Calculated properties

NbWSi₃C₅ (P3m1), neutral antisite C on the Si sublattice (C_Si) (site 2 of 3), 40-atom cell, from the pure elements / DFT-HSE06 (remark: doubtful: it includes the strain energy of another functional's geometry) / defect formation energy 4.70 eV
Pt₂S₂SeTe (P2/m), neutral antisite S on the Te sublattice (S_Te), 24-atom cell, from the pure elements / r2SCAN+rVV10 / defect formation energy -0.29 eV
Pt₁₂AgZn₃ (P4/mmm), neutral antisite Zn on the Pt sublattice (Zn_Pt) (site 2 of 5), 32-atom cell, from the pure elements / DFT-r2SCAN / defect formation energy -0.66 eV
Au6Cu2Ga (C2/m), neutral Au-on-Ga antisite, 36-atom cell, from the pure elements / DFT-HSE06 (remark: doubtful: it includes the strain energy of another functional's geometry) / defect formation energy 0.50 eV
NiZn6 (Cmcm), neutral Zn vacancy (next to 2 Ni and 7 Zn), 28-atom cell, Ni-rich / GAM (remark: doubtful: it includes the strain energy of another functional's geometry) / defect formation energy 1.84 eV
SrRhCoO₆ (P312), neutral Sr interstitial (Srᵢ), 27-atom cell, from the pure elements / DFT-r2SCAN / defect formation energy -4.43 eV
Ba₃Sc₂BiO₉ (P3̄m1), neutral C at an interstitial site (Cᵢ), 30-atom cell, from the pure elements / DFT-r2SCAN / defect formation energy -2.46 eV
Au4In3Sb3 (P3m1), neutral Au vacancy (site 1 of 4), 30-atom cell, from the pure elements / DFT-PBEsol / defect formation energy 0.71 eV